With r2SCAN+rVV10, we obtain for Ag2BaSnS4(001) on top of NdBO3(101) a W_sep of 0.69 J/m², a shortest nearest-neighbor distance across the interface of 2.55 angstrom and an interfacial dipole of 1.10 eV.

With DFT-r2SCAN, we obtain for amorphous Ta0.6Hf0.4O2.3 on GaAs (remark: a learned potential made the glass; this method failed its lab check) a density of the insulating layer of 7.550 g/cm3 and a high-frequency dielectric constant of the insulator of 4.013.